Calculated properties

At the rev-vdW-DF2//r²SCAN+rVV10 level, the ligand transfer F* + BI3 → I* + BFI2, which hands I to a top Al atom (originally bonded to 3 O and 3 F) on fluorinated α-Al2O3(0001), with 15.3 F per nm² (1.37 nm² cell) (remark: not checked against measurements; a surface atom is also pulled from its site; the product has a lower form) shows a reaction energy from the separated reactants to the separated products of 1.90 eV and a desorption energy of the volatile product of 0.40 eV.
According to r2SCAN, a vacancy–boron defect pair (v_{Si}–B_{Si}) in zinc blende GeSi (an ordered alloy, charge 0, Cs symmetry, local vibrational mode: the 3rd highest of 3, mainly a stretch of Ge-B) (remark: the cell may be too small; may depend on the cell's size and k-points) has a mode kinetic energy fraction on the defect B of 0.90, a squared amplitude of the normalized mass-weighted eigenvector on a Ge atom 2.18 Å from the defect B of 0.04 and an angle between ⟨111⟩ and the displacement of the defect B atom of 12 deg.
According to r2SCAN, V_As near the HfO₂/GaAs(110) interface (GaAs side of interface 1 (upper (110) face, against HfO₂), 3.1 Å deep, coordinated by 4 Ga) (remark: one site in one model; the defect moves or rebonds away from this site; not converged with the cell's size; the same calculation in HSE06 missed its lab check) has a spacing of the (q/q−1) and (q+1/q) charge transition levels, U_eff = ε(q/q−1) − ε(q+1/q), at q = -2 of -0.55 eV.
According to B3LYP-D4/C-PCM, the second transition state in the aqueous cleavage of the Ga-O bond of Ga(OH)₂(H₂O)-OGa(OH)₂(H₂O) (a cluster model of Ga₂O₃) by HF₂⁻ with NH₄⁺ (3 further explicit waters, etchant at 1 mol/L, its parts already together, a path on which the metal first binds the new group; at this point: Ga-F forms and H transfer) has a distance between the central Ga and the leaving O of 1.891 Å, a modulus of the imaginary frequency ω_i of 100 cm⁻¹, a forming Ga–F bond distance of 2.603 Å and an angle between the incoming and leaving groups at the reaction center of 79 deg.
At the B3LYP-D4/C-PCM level, the fourth transition state in the aqueous cleavage of the Si-O bond of SiF3-OSiH3 (a cluster model of SiO2) by water (helped by acetic acid) (3 further explicit waters, etchant at 1 mol/L, associative path; at this point: Si-O breaks) shows a distance between the central Si and the leaving O of 3.024 Å and a modulus of the imaginary frequency ω_i of 53 cm⁻¹.
At the PBEsol level, the band of the O-H stretch of weakly hydrogen-bonded OH bonded to Si (the lower in wavenumber of 2 such; one mode per cell) at the reacting site before the step O-HfI3* + H → O-HfI2* + HI (earlier: HfI4 binds at O-H and loses I as HI) on SiO₂(101) (α-cristobalite, 4.9 single silanols/nm²) (computational cell 1.6 nm² in area) shows a mean bond length ⟨r⟩ of the stretching bonds of 0.986 Å.
According to r2SCAN, an In atom (bonded to 5 O; to 4 O without the defect; 2.76 Å from the defect) at an O vacancy holding two H (charge +2; as one H on metal and a hydroxyl; the missing O was bonded to 1 In, 1 Ga and 1 Zn; nearest metals Ga at 2.0 Å, In at 2.2 Å, Zn at 2.2 Å, Ga at 3.2 Å and Ga at 3.8 Å) in amorphous In-Ga-Zn oxide (In:Ga:Zn = 1:4:1) (remark: not checked against measurements; a learned potential made the glass; without the cell's charged background, about 0.2 eV higher per unit of positive charge; with the core hole its sign may differ) has an initial-state indium 1s core-electron binding energy minus its mean value in the film without defects of 0.43 eV and a change in the atom's initial-state In 1s binding energy on introducing the defect of -0.24 eV.
At the optB88-vdW//rev-vdW-DF2 level, Al(CH3)2Cl adsorbed on Al-terminated Al3Ti(110) precovered with 3.6 CH3CH(CH3)O per nm² (1.4 nm² cell) (remark: the same calculation in rev-vdW-DF2 missed its lab check on clean surfaces; the layer rearranges into a higher form than its reference, and a lower one may exist; an adsorbed state may be short-lived) shows a surface binding energy of the adsorbate, E_b (negative if bound) of -1.15 eV.
At the optB88-vdW//rev-vdW-DF2 level, the reaction Al(acac)Cl2* → AlCl2* + acac* on Al/Cu-terminated θ-CuAl2(101) (acac: acetylacetonate) (remark: this method puts whole depositions too far uphill) shows an energy change of the surface reaction, each species adsorbed on its own of 0.44 eV.
According to HSE06 on r²SCAN geometries, a Ga atom (bonded to 4 O; 3.26 Å from the defect) at interstitial H (charge +1; as a hydroxyl; nearest metals Ga at 2.3 Å, Ga at 2.3 Å, Ga at 2.5 Å, Ga at 3.3 Å and Ga at 3.3 Å) in amorphous Ga-Zn oxide (Ga:Zn = 5:1) (remark: such values missed their lab check; a learned potential made the glass) has a nuclear quadrupole coupling constant C_Q of ⁷¹Ga of -17.0 MHz.
At the PBEsol ΔSCF on r²SCAN+rVV10 geometries level, a C atom (in C4H9O; bonded to 3 H and C; one of 3 alike) of reacted Hf(OtBu)4 (split into C12H27HfO3 (on O) and C4H9O (on Mo)) on O-covered Mo(110) (0.50 ML, threefold sites, 2×1) (adsorbed at a surface density of 0.55 × 10¹⁴ per cm²) (remark: not checked against measurements; other products may be lower) shows a core-level C 1s binding-energy shift (relative to C bonded to 3 H and C in gaseous Hf(OtBu)4, after adding the adsorbate-free surface's work function) of -0.65 eV.
According to r²SCAN ΔSCF on r²SCAN+rVV10 geometries, a surface Hf atom (bonded to 6 O, and to F of the adsorbate; 1.8 Å below the adsorbate-free surface's top heavy atom) beside intact adsorbed CH3F on (1̄11)-oriented monoclinic HfO₂ after surface hydroxylation (2.3 × 10¹⁴ terminal and 2.3 × 10¹⁴ bridging OH groups/cm²) (adsorbed at a surface density of 0.76 × 10¹⁴ per cm²) (remark: its lab check passed, but had no case like this; less sure for a transition metal in a compound) has a XPS chemical shift of Hf 4f7/2 from the substrate component of 0.26 eV, an initial-state contribution to the substrate-referenced hafnium 4f7/2 binding-energy shift of 0.17 eV and a ΔBE_final(Hf 4f7/2) vs. substrate peak of 0.09 eV.
At the r²SCAN+rVV10 level, an N atom (in C6H16HfN2; bonded to 2 C and Hf; accepting an H bond from O) of the adsorbed product of the step O-H* + O-Hf(NEtMe)3* → (O)2Hf(NEtMe)2* + HNEtMe (earlier: Hf(NEtMe)4 binds at O-H and loses NEtMe as HNEtMe) on (1̄11)-oriented monoclinic ZrO₂ after surface hydroxylation (4.5 × 10¹⁴ OH/cm² in bridging sites) (adsorbed at a surface density of 0.75 × 10¹⁴ per cm²) (remark: the product may have lower forms) shows a length of the N–C bond of 1.46 Å, a length of the N–Hf bond of 2.05 Å, a H···acceptor distance of the hydrogen bond accepted from O of 2.08 Å and a height above the topmost non-hydrogen atom of the adsorbate-free surface of 2.1 Å.
At the RPBE//rev-vdW-DF2 level, the reaction cyclo[CH2CH2CH2CHCH]* → cyclo[CH2CH2CHCHCH]* + H* on Mo/N-terminated β-Mo2N(001) shows a reaction barrier measured from the adsorbed reactant of 0.60 eV and a saddle-point energy with respect to the gaseous reactant of 0.35 eV.
According to r2SCAN, substitutional Sn on an Ga site near the amorphous HfO₂/amorphous InGa₃Zn₂O₈ interface (distance to interface 1 = 6.3 Å, in a-InGa₃Zn₂O₈, O coordination number 5) (remark: one site in one model; shallow levels aren't counted) has a q for E_VBM ≤ E_F ≤ E_CBM in a-InGa₃Zn₂O₈ of 1 e.
According to r²SCAN+rVV10//rev-vdW-DF2, the reaction Si2H6* → SiH3SiH2* + H* on Co/Si-terminated CoSi(100) precovered with 1.9 (Cp) per nm² (1.56 nm² cell) (remark: the same calculation in rev-vdW-DF2 missed its lab check on clean surfaces' barriers; the slab's lower magnetic state isn't used) has an E_a,rev (from separately adsorbed products) of 0.74 eV and a saddle-point energy with respect to the gaseous reactant of -2.52 eV.
According to HSE06, a phosphorus-on-nitrogen substitution in AlN (total spin moment of 1 μB in the +3 charge state and 0 μB in the +2 charge state) (remark: the same atoms are lower as another defect) has a (3+/2+) triple donor level above the valence band of 0.27 eV and a (3+/2+) triple donor level below the conduction band of 5.33 eV.
According to rev-vdW-DF2, an ordered monolayer of the sulfonic acid C8H18O3S (R-SO3H → RSO3* + H*, R = octyl, H* on a surface anion) on clean GaN(101̄0) surface (4.06 × 10¹⁴ molecules/cm², 2 per cell) (remark: this kind of calculation missed its lab check) has a SAM thickness (uncoated surface's top atom to molecules' top atom, H atoms excluded) of 10.4 Å.
According to r2SCAN, an O atom (bonded to 3 In and 1 Zn at 2.02 to 2.30 Å) in a-In-Zn-O (cation ratio In:Zn = 1:2) (non-defective cell, melt-quench realization 3) (remark: such values missed their lab check; a learned potential made the glass) has a NQCC C_Q for ¹⁷O of 3.00 MHz and an EFG asymmetry parameter η of 0.66.
According to LAK on r²SCAN geometries, an O atom (bonded to 3 In and 1 Zn; 2.80 Å from the defect) at an O vacancy holding one H (charge -1; as H on metal; the missing O was bonded to 3 In and 1 Ga; nearest metals Ga at 1.6 Å, In at 1.8 Å, In at 2.3 Å, In at 2.7 Å and In at 3.4 Å) in non-crystalline In–Ga–Zn oxide with [In]:[Ga]:[Zn] = 3:1:1 (remark: such values missed their lab check; a learned potential made the glass; metals trap two of the electrons, and in HSE06 such forms are almost never as stable as charge +1) has a NQCC C_Q for ¹⁷O of 2.15 MHz.
At the r²SCAN with half a core hole level, an O atom (neighbours Ga at 1.85 Å (which has 4 O), Zn at 1.90 Å (4 O), Zn at 1.91 Å (4 O)) in amorphous In-Ga-Zn oxide (In:Ga:Zn = 1:3:6) (defect-free, quenched sample 6, 1 eV broadening, energy scale calibrated to ZnO's measured peak) (remark: such values missed their lab check; a learned potential made the glass) shows an O K-edge absorption onset at a cross section of 0.25 Mb of 531.95 eV, an O K-edge absorption centroid position in the 528–548 eV window of 539.00 eV, a 1st peak energy in O K-XANES (of 3 peaks) of 537.0 eV, a photon energy of O K-edge absorption peak 2 of 3 of 540.5 eV and an energy of the 3rd of 3 absorption maxima at the oxygen K edge of 546.3 eV.
At the r²SCAN+rVV10 level, AlN in the flat-layer P6_3/mmc-type hexagonal structure (planarity imposed), with B on 4.17% and La on 4.17% of cation sites (σ = 0, single SQS configuration, Al₄₄B₂La₂N₄₈) shows a V per cation of 20.28 Å^3 and a lattice parameter ratio c/a of 1.280.
According to PBEsol ΔSCF on r²SCAN geometries, an added Cl atom (bonded to 3 Ti at 2.35 to 2.63 Å and 2 Hf at 2.42 to 2.56 Å; 1.5 Å into the orthorhombic Hf0.5Zr0.5O2 from the electrode's outer plane that the polarization points towards) at Cl on O's site (1.5 Å into the orthorhombic Hf0.5Zr0.5O2 from the electrode's outer plane that the polarization points towards) in a stack of TiN(111)/o-Hf₀.₅Zr₀.₅O₂/TiN(111) capacitor with 5.6 excess O atoms/nm² (remark: atoms' shifts narrowly missed their lab check; one small model of the interface; the oxide has a head-to-head domain wall; the oxide's binding energies are probably too high) has a Cl 2p3/2 XPS peak position in binding energy (E_F = 0, calibrated to one measured peak) of 201.71 eV.
According to HSE06, an O vacancy near the interface of orthorhombic Hf0.5Zr0.5O2(100) on amorphous Al2O3 (0.8 Å into the orthorhombic Hf0.5Zr0.5O2 from interface 1, at a site bonded to 1 Al + 1 Hf + 1 Zr) (remark: one site in one model; this method missed its lab check) has an ε_vert(+1 → 0) − E_VBM(orthorhombic Hf₀.₅Zr₀.₅O₂) of 5.71 eV, a Franck-Condon shift in the final state of the +1 → 0 charge transition of 1.08 eV, an ε_vert(0 → +1) − E_VBM(orthorhombic Hf₀.₅Zr₀.₅O₂) of 3.34 eV, a Franck-Condon shift in the final state of the 0 → +1 charge transition of 1.30 eV and a mass-weighted distortion ΔQ (+1/0) of 3.9 amu^½ Å.
At the r²SCAN + T-matrix and Boltzmann transport level, a nitrogen-on-antimony substitution in GaSb (neutral charge state, defect density 1×10²⁰ cm⁻³) (remark: this method missed its lab check) shows a κ_ph at T = 200 K of 31.7 W/(m·K), a κ_ph at T = 400 K of 17.7 W/(m·K) and a κ_ph at T = 600 K of 11.9 W/(m·K).
At the r²SCAN+rVV10//rev-vdW-DF2 level, SiI₃N(CH₃)₂* dissociation to SiI₂N(CH₃)₂* + I* on the Ti₅Si₃(0001) surface exposing both Si and Ti (remark: not checked against measurements; run without spin, with rev-vdW-DF2's change with spin added; the program warned about an electronic state) shows an energy change of the surface reaction, each species adsorbed on its own of -4.07 eV.
According to r²SCAN+rVV10//rev-vdW-DF2, the reaction Pt(CH3)3(Cp)* + H* → Pt(CH3)3* + CpH* on Pt(111) (remark: the same calculation in rev-vdW-DF2 missed its lab check; only an estimate, as no saddle converged) has an activation energy E_a (reference: reactants adsorbed separately) of 0.70 eV.
According to optB88-vdW, S₂Sn (No. 164) (1T, (0001)[21̄1̄0] shear deformation, relaxed-stress conditions for all other components) (remark: not checked against measurements; the indices depend on the axes' setting, which may be turned 180° about c from the usual one) has an engineering shear strain at peak shear stress of 8.8 %.
At the HSE06 on r²SCAN geometries level, an In atom (bonded to 6 O; 3.71 Å from the defect) at an O vacancy holding one H (charge -1; as H on metal; the missing O was bonded to 2 In and 1 Ga; nearest metals In at 1.6 Å, In at 2.1 Å, Ga at 2.4 Å, Zn at 3.6 Å and In at 3.9 Å) in amorphous In-Ga-Zn oxide (In:Ga:Zn = 10:1:1) (remark: such values missed their lab check, which had only other elements; a learned potential made the glass; it may ionize in a larger cell; metals trap two of the electrons, and in HSE06 such forms are almost never as stable as charge +1) shows a ¹¹⁵In NMR quadrupolar coupling parameter C_Q of -156 MHz.
According to r2SCAN, an extra silver atom in amorphous SiO₂ with an OH content of one group per six Si atoms (charge state +1, averaged over the lowest-energy site in each cell) (remark: this method missed its lab check; the glass is a bond-switching model) has a NN distance around Ag of 2.35 Å.
At the LAK on r²SCAN geometries level, an O atom (bonded to 2 In and 2 Zn; 2.77 Å from the defect) at interstitial H (charge +1; as a hydroxyl; nearest metals Ga at 2.4 Å, Ga at 2.5 Å, In at 2.6 Å, Ga at 2.7 Å and In at 3.0 Å) in amorphous In-Ga-Zn oxide (In:Ga:Zn = 1:2:1) (remark: such values missed their lab check; a learned potential made the glass) shows a NQCC C_Q for ¹⁷O of -1.93 MHz.
According to LAK on r²SCAN geometries, an In atom (bonded to 6 O; 3.75 Å from the defect) at an O vacancy (charge +2; the missing O was bonded to 4 In; nearest metals In at 2.1 Å, In at 2.3 Å, In at 2.5 Å, In at 2.6 Å and In at 3.3 Å) in a-In-Zn-O (cation ratio In:Zn = 2:1) (remark: such values missed their lab check, which had only other elements; a learned potential made the glass) has a ¹¹⁵In NMR quadrupolar coupling parameter C_Q of -133 MHz.